First-principles data

formula; space group; system; theory; n_BSE(589 nm); expt.
Zn2B2SiO7; P-421m; -; HSE06+BSE; 1.891; -
AsGaO3; P4mm; -; HSE06+BSE; 2.692; -
thortveitite-type In2O7Si2; -; biaxial ε∥ = -4.5%, (010) plane; HSE06+BSE; 1.849; -
ordered MgGa0.5Al1.5O4; R3m; biaxial ε∥ = -1.2%, (10-10) plane; G0W0+BSE; 1.757; -
Ac2O3; P-3m1; -1% biaxial strain in the (0001) plane; HSE06+BSE; 2.183; -
GeMgO3 ilmenite; -; +1% [0001] uniaxial strain, lateral dimensions fixed; HSE06+BSE; 1.926; unstrained GeMgO3 (phase not stated): refractive index = 1.759 (at 589 nm, greatest principal value)
Al2O4Zn spinel; -; -; G0W0+BSE; 1.781; refractive index = 1.78 (single crystal, at 589 nm, 298 K)
KLaO6Zr2; C2/m; -; HSE06+BSE; 1.915; -
Bi2O7Si2; C2/m; biaxial ε∥ = +0.5%, (001) plane; G0W0+BSE; 2.068; -
Al2LaLuO6; P-3m1; under an applied pressure of 5 GPa; HSE06+BSE; 2.003; -
9R perovskite BaO3Si; -; biaxial ε∥ = +1.5%, (0001) plane; HSE06+BSE; 1.975; unstrained BaO3Si (P212121): refractive index = 1.67
ordered Si0.5Ge1.5N2O; P1; biaxial ε∥ = +1.5%, (001) plane; G0W0+BSE; 1.909; -
Cl3CsLi2; P-4m2; -; HSE06+BSE; 1.808; -
AlIn2O6Sc; C2/m; -; HSE06+BSE; 2.192; -
AlMg2NaS3Se; Cm; under biaxial strain of +2% in the (010) plane, other dimensions fixed; HSE06+BSE; 2.309; -
Mg5B3O9F; Cm; -; HSE06+BSE; 1.718; -
ordered Sr0.8Ca0.2O; I4/m; -; HSE06+BSE; 1.953; -
GeHfN2O; Cc; biaxial ε∥ = -1%, (001) plane; G0W0+BSE; 2.165; -
O3SrZr; Cmcm; -; HSE06+BSE; 2.168; -
Ge2O5Zn; C2/c; -; G0W0+BSE; 1.870; -
BaO8P2Si; C2/m; under biaxial strain of -2.4% in the (001) plane, other dimensions fixed; HSE06+BSE; 1.730; -
As2O5; C2/c; -; HSE06+BSE; 2.025; -
ordered Sc0.25In0.25Al0.5N; P4/mmm; -; HSE06+BSE; 2.710; -
BiNbO6Pb2; R3; -; HSE06+BSE; 2.843; -